| compound | symmetry | system | functional | result |
|---|---|---|---|---|
| Ta3Zn2N | P4132 | - | HSE06 hybrid DFT | calculated band gap Eg 0.00 eV |
| MgAl6O10 | Cm | interstitial C | r2SCAN meta-GGA | interstitial carbon binding energy -6.38 eV; change in cell volume induced by one extra carbon atom 15.0 Å^3; change in the cell's net magnetic moment due to a single carbon interstitial 0.00 μB |
| Hf₃₆AgSi₁₇C₁₈ | P-6m2 | treated as non-magnetic | r2SCAN meta-GGA | D_calc 10.73 g/cc; cohesion energy 7.05 eV per atom; Fermi-level density of states 0.377 per eV per atom |
| Ag₆Au₃Cd₂ | P-1 | (210) facet | r2SCAN meta-GGA | electron work function 4.53 eV |